rhombohedral InSbSe3 (R3m, no. 160), isolated sheet, 1-layer
functional: PBEsol+D3(BJ)
remark: doubtful
ionization potential: 5.73 eV

(100) orthorhombic NbO4Ti surface (Cmmm, no. 65), t_film = 6.6 Å
functional: GGA-PBEsol
mean distance to the nearest neighbour: 1.896 Å
distance between the film's outermost nuclei: 6.227 Å
shortest distance between two atoms: 1.810 Å

triclinic GeSeSnTe (P1, no. 1)
functional: PET-OMat-S (machine-learned potential)
bulk modulus: 29 GPa

Pd2Pt2S4SeTe3, isolated sheet
functional: GGA-PBEsol
mean distance to the nearest neighbour: 2.336 Å
height between the outermost atoms: 2.178 Å
lattice constant a: 7.873 Å
lattice constant b: 8.093 Å
mean distance from Se to its 3 nearest neighbours: 2.476 Å
mean distance from Te to its 3 nearest neighbours: 2.601 Å